Simulation summary

## BH3 adsorbed on Mo(110) precovered with 8.9 Cl per nm², 1.12 nm² cell
rev-vdW-DF2 results
remark: the layer rearranges into a higher form than its reference, and a lower one may exist
closest B(ads)–Mo(surf) contact: 2.26 Å
closest H(ads)–Mo(surf) contact: 1.89 Å
longest B-H bond length in the adsorbate: 1.29 Å